[LAK on r2SCAN geometries] am-InGaZnO₄, metal with the most spin at an O vacancy holding one H (charge 0; with one electron trapped on metals) (remark: not checked against measurements; a learned potential made the glass; the isotropic part lacks core polarization; such forms are almost never the stable ones; most sites may ionize in a larger cell; some sites aren't minima in HSE06; some sites ionize in HSE06; some sites have a separate and much higher structure than the next lower charge's): ⟨A_iso(¹¹⁵In)⟩ over 21 sites where that is In = 4527 MHz, isotropic part of the ¹¹⁵In hyperfine tensor (lowest across 21 sites where the atom concerned is In) = 1299 MHz, A_iso(¹¹⁵In) (max. of 21 sites where that metal is In) = 8037 MHz, A_iso of ¹¹⁵In, 1σ scatter over 21 sites where that is In = 1970 MHz, isotropic ¹¹⁵In hyperfine coupling (mean over the 3 sites where it's bonded to 3 O and 1 H) = 4860 MHz, mean isotropic hyperfine coupling constant of ¹¹⁵In over the 10 sites bonded to 4 O = 4820 MHz
[r2SCAN meta-GGA] amorphous In-Ga-Zn oxide (In:Ga:Zn = 1:2:1), In atom (neighbours O at 2.16, 2.20, 2.22, 2.23 and 2.26 Å; H at 2.34 Å; nearest metal Zn at 3.14 Å; 1.89 Å from the defect) at an O vacancy holding one H (charge 0; as H on metal; the missing O was bonded to 1 In, 2 Ga and 1 Zn; nearest metals Ga at 1.8 Å, In at 1.9 Å, Zn at 2.6 Å, Ga at 2.6 Å and In at 3.6 Å) (remark: not checked against measurements; a learned potential made the glass; this method's Ga and In couplings were 30 to 70% too small in two measured radicals; the isotropic part lacks core polarization; this form is never the stable one in HSE06): isotropic hyperfine constant A_iso of ¹¹⁵In = 1091 MHz, smallest-magnitude principal value of the ¹¹⁵In hyperfine tensor = 1048 MHz, A_mid(¹¹⁵In) (hyperfine principal value of intermediate magnitude) = 1049 MHz, ¹¹⁵In hyperfine interaction along the principal axis of strongest coupling = 1176 MHz
[r2SCAN meta-GGA] non-crystalline In–Ga–Zn oxide with [In]:[Ga]:[Zn] = 2:1:1, In atom (neighbours O at 2.03, 2.07, 2.12, 2.15 and 2.16 Å; nearest metal In at 3.14 Å; 4.92 Å from the defect) at an O vacancy with one H 3.2 Å away (charge 0; as H on metal; the missing O was bonded to 2 Ga and 1 Zn; the metals nearest to the vacant site are Ga at 1.8 Å, In at 1.9 Å, Zn at 1.9 Å, Ga at 3.2 Å and Ga at 3.3 Å) (remark: not checked against measurements; a learned potential made the glass; this method's Ga and In couplings were 30 to 70% too small in two measured radicals; the isotropic part lacks core polarization; this form is never the stable one in HSE06): isotropic hyperfine constant A_iso of ¹¹⁵In = 101 MHz, smallest-magnitude principal value of the ¹¹⁵In hyperfine tensor = 99.0 MHz, A_mid(¹¹⁵In) (hyperfine principal value of intermediate magnitude) = 99.0 MHz, ¹¹⁵In hyperfine interaction along the principal axis of strongest coupling = 105 MHz